Calculated properties

When a (10-10) film of gallium phosphide (about 10 Å thick, with As for the outermost P) is calculated with AM05, the VBM depth below vacuum is 4.66 eV.
When the (001) surface of TaNO (C2/m) (19.2 Å film) is calculated with PBE0@PBE, the VBM depth below vacuum is 7.18 eV.
We ran GGA-PBEsol on the (110) surface of NaI (Fm-3m) (6.8 Å film) and found that its VBM depth below vacuum is 5.42 eV. As measured, NaI (Fm-3m) has an ionisation energy of 7.3 eV (photoemission threshold).
When monoclinic ordered Ge$_{0.5}$Si$_{0.5}$O$_2$(001) (P2$_1$/c) (7.0 Å film) is calculated with GGA-PBE, the VBM depth below vacuum is 7.13 eV.
We ran HSE on trigonal ordered Ge$_{0.25}$Si$_{0.75}$(11$\bar{2}$0) (P3m1) (7.7 Å film, hydrogen-capped) and found that its VBM depth below vacuum is 5.25 eV.
When orthorhombic ordered Si$_{1.5}$Ge$_{0.5}$C(100) (Imm2) (9.6 Å film) is calculated with GGA-PBEsol, the VBM depth below vacuum is 5.31 eV.
We ran HSE on rock-salt lead telluride(001) (Fm$\bar{3}$m) (16.4 Å film) and found that its VBM depth below vacuum is 4.97 eV. When PbTe (Fm-3m) is measured, the ionisation energy is 5 eV (photoemission threshold).
We ran r²SCAN+D3(BJ) on a sheet of monoclinic TiSn$_3$S$_7$Se (Cm) (1 layer) and found that its VBM depth below vacuum is 6.77 eV.
When a sheet of ordered In$_{0.5}$Ga$_{0.5}$S is calculated with SCAN (remark: doubtful), the VBM depth below vacuum is 6.79 eV.
We ran GGA-PBE on the (110) surface of rock-salt NaCl (Fm-3m) (6.0 Å film) and found that its VBM depth below vacuum is 6.09 eV. Experimentally, NaCl (Fm-3m) has an ionisation energy of 8.54 eV (photoelectric threshold).
We ran HSE on a (100) film of Al$_3$P$_2$As (about 8 Å thick ({110} on the underlying cubic axes), with N for the outermost As) and found that its VBM depth below vacuum is 5.77 eV.
When the (010) surface of FeAsS (P21/c) (14.0 Å film) is calculated with r²SCAN (remark: doubtful), the VBM depth below vacuum is 4.83 eV.